Computed values

r2SCAN+rVV10 predicts that a slab model of the monoclinic ZrO2 (111) surface (P21/c, free-standing, 5 cation layers) (adsorbate density 1 H2O/49 Å² on each face) (remark: not checked against measurements) has a relative energy (references: bulk monoclinic P21/c and free H2O, 0 K) of 309.8 meV per cation.
one-shot HSE06 on r2SCAN+rVV10 orbitals and geometries predicts that a slab model of the monoclinic HfO2 (-111) surface (P21/c, free-standing, 5 cation layers) (adsorbate density 4 H2O/44 Å² on each face) (remark: not checked against measurements) has a relative energy (references: bulk monoclinic P21/c and free H2O, 0 K) of -82.3 meV per cation.
r2SCAN on r2SCAN+rVV10 geometries predicts that a free-standing (010) film of 6 cation layers cut from monoclinic (P21/c) Hf0.5Zr0.5O2 (Hf and Zr in alternate planes, with 1 H2O taken up on each face per 27 Å² cell) (remark: not checked against measurements) has a relative energy (references: bulk monoclinic P21/c and free H2O, 0 K) of 179.4 meV per cation.